Calculated properties

PET-MAD-S 1.6 (machine-learned potential) gives Ta2WCN2 (Pm) (-2.4% biaxial strain in the (010) plane) a volume per atom of 11 A^3/atom.

PET-OMat-S (machine-learned potential) predicts that Ag2MnGeSe4 (I-42m) (remark: not the ground state) has a volume per atom of 22 A^3/atom.

PET-OMat-S (machine-learned potential) gives ordered Ga0.25Sc0.75N (I4/mmm) a volume per atom of 11 A^3/atom.

DFT-LDA predicts that Ni3Cu3In2 (R3m) (at 3 GPa) has a volume per atom of 13 A^3/atom.

DFT (PBEsol) gives CuAlGeSe4 (I-4) (+1% biaxial strain in the (100) plane) a volume per atom of 23 A^3/atom.

DFT (PBEsol) predicts that InSbSeTe2 (Imm2) has a volume per atom of 28 A^3/atom.

DFT (PBEsol) gives Li2PbHfSe4 (Pmm2) (at 2 GPa) a volume per atom of 22 A^3/atom.

DFT (PBEsol) gives Hf3N2O3 (Cmcm) (-2.25% uniaxial strain along [100]) a volume per atom of 14 A^3/atom.

DFT (PBE) predicts that FeCuIr4Se8 (F-43m) (+1% uniaxial strain along [001]) (remark: not the ground state) has a volume per atom of 20 A^3/atom.

DFT-LDA gives ordered Cd0.5Hg0.5Te (P3m1) (+0.5% biaxial strain in the (0001) plane) a volume per atom of 34 A^3/atom.

optB88-vdW predicts that Cd3Ta (I4/mmm) (at 8 GPa) has a volume per atom of 19 A^3/atom.

DFT (r2SCAN) predicts that Ti2VWSi8 (C222) (-2% biaxial strain in the (001) plane) has a volume per atom of 13 A^3/atom.

DFT (PBEsol) predicts that Mo3Cr3Si2 (R32) (+3% uniaxial strain along [0001]) has a volume per atom of 13 A^3/atom.

MACE-MPA-0+D3(BJ) (machine-learned potential) gives HfSnS2Se2 (P3m1) (at 2 GPa) a volume per atom of 22 A^3/atom.

PET-OMat-S+D3(BJ) (machine-learned potential) gives MgZnSe2 (P63mc) (+2.4% biaxial strain in the (0001) plane) a volume per atom of 25 A^3/atom.

WC predicts that silver cobalt oxide (R-3m) has a volume per atom of 10 A^3/atom.